Computed values

An In atom (bonded to 6 O; 3.79 Å from the defect) at an O vacancy (charge 0; the missing O was bonded to 3 In; nearest metals In at 1.5 Å, In at 2.3 Å, In at 2.8 Å, In at 3.8 Å and In at 3.9 Å) in amorphous In-Ga-Zn oxide (In:Ga:Zn = 4:1:1) was studied in r2SCAN (remark: not checked against measurements; a learned potential made the glass; includes a lasting rearrangement of the glass; with the core hole its sign may differ), where its In 1s binding energy shift in the initial-state approximation, relative to the In mean in the pristine film equals -0.62 eV and its initial-state contribution to the In 1s binding energy shift, referenced to the same atom with no defect present equals -0.10 eV.